DFT results

* monoclinic ZrO2 in P21/c, Al on Zr's site next to Ga on Zr's site, charge 0: r2SCAN meta-GGA Bader charge of Zr (one atom 4.4 Å from the defect's centre) 2.67 e, Bader charge of O (one atom 4.9 Å from the defect's centre) -1.34 e
* cubic Sc2O3 in Ia-3, Zr on Sc's site, charge -1, on the Sc site with 6 O at 2.08 to 2.16 Å, atom: Zr with 6 O at 2.07 to 2.35 Å, part of the defect: r2SCAN meta-GGA Bader charge of Zr (ground state) 2.00 e